Computed values

| crystal | symmetry | theory | remark | alloy formation enthalpy from the P-1 parent compounds BiNbO₄ and SbNbO₄ [meV/atom] |
|---|---|---|---|---|
| BiSbNb₂O₈ | P-1, triclinic | r2SCAN+D3(BJ)-ATM | doubtful: it includes the strain energy of another functional's geometry | -6.219 |